{"formula": "interstitial C at the coincidence interface of Si-terminated CoSi2(111) with β-Si3N4(0001)", "case": "one solute atom per 0.49 nm², matched at 4:1 surface cells, rotated by 0°, Si3N4 strained by -1.2% and -1.2%", "xc": "PBEsol", "remark": "not checked against measurements; an idealized interface, with no sites tried inside the Si3N4; it's nearly two separate defects in one place; depends on the coverage, as the cell is narrow", "segregation energy from its most stable form, which pushes one Co off its site into an interstice, in bulk CoSi2 (negative if bound) (most stable site) [eV]": -0.63}
{"formula": "interstitial C at the coincidence interface of Si-terminated CoSi2(111) with bcc Ta(110)", "case": "1.22 nm² of interface per solute atom, supercell with 5:8 surface cells, rotation angle 24.7°, in-plane strains in Ta of 0.5% and -1.5%", "xc": "PBEsol", "remark": "not checked against measurements; an idealized interface, with no sites tried inside the Ta; it's nearly two separate defects in one place", "segregation energy from its most stable form, which pushes one Co off its site into an interstice, in bulk CoSi2 (negative if bound) (most stable site) [eV]": -2.87}
{"formula": "interstitial F at the Σ3 (112)[1-10] symmetric tilt grain boundary in fluorite CoSi2", "case": "most stable interstitial site, one solute atom per 1.04 nm²", "xc": "r²SCAN", "remark": "not checked against measurements", "segregation energy from its most stable form, which pushes one Co off its site into an interstice, in bulk CoSi2 (negative if bound) [eV]": -1.34}